First-principles data

Formula; Symmetry; Case; Method; Result
Ni7Hf4Ge6; Im-3m; +1.5% biaxial strain in the (001) plane; SevenNet-0 (machine-learned potential); "E(ε) − E(0) 4.246 meV/atom; average in-plane normal stress (+ tensile, − compressive) 3.078 GPa"
In4BaSi3; P4/mmm; +2.4% uniaxial strain along [100]; PET-MAD-S 1.6 (machine-learned potential); cell volume per atom 25.7 A^3/atom
luzonite-type In3GaAs4; P-43m; -; DFT-LDA; bulk elastic modulus 62 GPa
NbTaLiRbO6; R3m; -; MACE-MPA-0 (machine-learned potential); lowest optical phonon frequency at Γ (imaginary shown as negative) 77.73 cm^-1
Sr3MgNb2O9; P-3m1; -; revPBE; cell volume per atom 13.4 A^3/atom
PbSi5Ge6; C2; -; GFN1-xTB (tight binding); bulk elastic modulus 70 GPa
FeSr2O3Cl; P4/nmm; spins ferromagnetic; DFT (PBE); total magnetic moment per atom 0.63 μB per atom
antiperovskite Na3OI; -; +2.4% biaxial strain in the (001) plane; RPBE; cell volume per atom 23.4 A^3/atom